Simulation summary

Q: What does r2SCAN give for PtMgTeO₆ (P4₂nm) (600 K)?
A: The 50% thermal conductivity accumulation frequency is 81 cm⁻¹ and the 90% thermal conductivity accumulation frequency is 164 cm⁻¹.